Simulation summary

OH-terminated amorphous InGaZnO4 (6.9 OH nm⁻²), reaction MoF6 → MoF5* + F* (with one of the surface's O pulled off it and onto the Mo), 1.16 nm² cell, gas at 10 Pa by transition-state theory on r²SCAN+rVV10 (remark: this method missed its lab check on sticking probabilities; a lower, reacted state exists; an approximate top, which may be no true saddle; one patch of a glass that a learned potential made; other bonds change too; the saddle covers only part of the step; the saddle may be that of another motion; the slab has a lower form; with estimated vibrations) => decadic logarithm of the reverse reaction rate constant, k in s⁻¹, at 250 °C 10.8
amorphous MoO3 surface bearing 4.1 OH groups per square nanometer, a model of the native oxide on Mo metal, reaction RuCp2 → C10H9Ru* + H* (by C-H scission, and then H2O leaves to the gas, taking the surface's OH with it; RuCp2 = bis(cyclopentadienyl)ruthenium), 1.46 nm² cell by HSE06-D3(BJ)//r²SCAN+rVV10 (remark: not checked against measurements; a structure isn't fully relaxed; its electronic state is in doubt; one patch of a glass that a learned potential made; the path was followed in a higher electronic state) => reaction energy from the separated reactants to the adsorbed products -1.73 eV, desorption energy of the gaseous by-product 1.77 eV